At the r2SCAN+rVV10 level, wurtzite AlN:Hf with 6.25% cation-site substitution and 2.08% of cation sites vacant for charge compensation ((0001) thin film, in-plane biaxial strain -2%, one Al₄₄Hf₃N₄₈ quasirandom supercell, homogeneous ferroelectric switching along the path through the planar h-BN-like configuration) (remark: not checked against measurements) shows a ferroelectric switching energy barrier of 499.7 meV per formula unit, a relative energy of the reversed state (initial state = 0, dopants not redistributed) of 3.3 meV per formula unit and a half of the polarisation reversal 2P_s along the c-axis of 138.1 μC/cm².
At the RPBE on r2SCAN+rVV10 geometries level, a short-circuited RuAl(110)/Hf₀.₅Zr₀.₅O₂(001)/RuAl(110) capacitor with a ferroelectric Pca2_1 film (8 cation planes thick, ordered alloy, CsCl-type RuAl strained to fit the film, abrupt single-domain model, polarization counted from cubic fluorite, with 1 O removed for each outermost cation at its top interface, polarized away from the top interface) (remark: the same calculation in HSE06 missed its lab check) shows an n-type Schottky barrier with polarisation pointing away from the interface of 1.32 eV, a φBn at the interface where P points from the film into the electrode of 1.60 eV, a p-type Schottky barrier with polarisation pointing away from the interface of 2.86 eV and a depth of the valence-band maximum below the electrode Fermi level (P toward the interface) of 2.58 eV.
At the LAK on r2SCAN geometries level, an O atom (bonded to 2 Ga and 1 Zn; 3.94 Å from the defect) at interstitial H (charge -1; as a hydroxyl; nearest metals Ga at 2.5 Å, In at 2.7 Å, In at 3.0 Å, Ga at 3.1 Å and Zn at 3.1 Å) in amorphous In-Ga-Zn oxide (In:Ga:Zn = 1:2:1) (remark: such values missed their lab check; a learned potential made the glass; it may ionize in a larger cell; metals trap two of the electrons, and in HSE06 such forms are almost never as stable as charge +1) shows a ¹⁷O quadrupole coupling constant (C_Q) of 5.17 MHz.
At the HSE06 at r2SCAN's lattice level, the complex formed by a substitutional S atom and a Ni interstitial in diamond cubic silicon (Fd-3m) (charge 0, Cs symmetry, atom: the defect's S, with 1 Ni and 3 Si as neighbours) shows an Einstein wavenumber ν̃_E in the stiffest direction with the remaining atoms held fixed (supercell of 64 sites, one k-point) of 361 1/cm.